- Si(110) surface with each outermost Si atom capped by one H atom, Cl atom (in Cl3Hf; bonded to Hf; one of 3 alike) of the adsorbed product of the step Si-H* + HfCl4 → Si-HfCl3* + HCl, coverage 0.80 per nm²: PBEsol ΔSCF on r2SCAN+rVV10 geometries (remark: not checked against measurements; the product may have lower forms) chemical shift ΔE_b of the chlorine 2p3/2 binding energy relative to chlorine bonded to hafnium in HfCl₄ vapour -1.75 eV
- W (110), bare, tetrakis(dimethylamido)hafnium adsorbed on a full inhibitor layer of trimethoxy(propyl)silane (bound by Si(nPr)(OMe)3 → SiC5H13O2* + CH2O* + ½ H2; 2.0 per nm²), less one molecule per cell,, 1.48 nm² cell: transition-state theory on optB88-vdW//r2SCAN+rVV10 (remark: not checked against measurements; the reference layer relaxed to a lower form; with estimated vibrations) Arrhenius activation energy of molecular desorption at 250 °C 1.97 eV, log10(k_des/s⁻¹) for molecular desorption at 150 °C 0.2, log10(k_des/s⁻¹) for molecular desorption at 250 °C 4.7, log10(k_des/s⁻¹) for molecular desorption at 350 °C 7.7
- amorphous Si₃N₄ bearing 4.3 fluorine atoms and 4.3 NH groups per square nanometer, full inhibitor layer of aniline (bound by aniline → C6H6N* + H*, opening a bond of the surface), 1.16 nm² cell, 3.4 molecules per nm²: r2SCAN+rVV10 (remark: one patch of a glass that a learned potential made; some protons have moved; the slab has a lower form; this layer may not form) average length of the N–Si bonds anchoring the molecules to the surface 1.73 Å, mean q_B of the largest adsorbed fragment of each molecule -0.99 e, inhibitor-induced change in the dipole moment of the cell, relative to the uninhibited surface, positive if its positive end points away from the surface 0.38 e Å
- free-standing (010) slab of monoclinic (P21/c) HfO₂ with 6 cation layers, with 1 × (O added as a peroxide) on each face per 26 Å² cell: r2SCAN+rVV10 (remark: the same calculation in HSE06 missed its lab check; the k-mesh can miss a band edge) ionisation energy I from bulk E_v (mean of top and bottom faces) 8.16 eV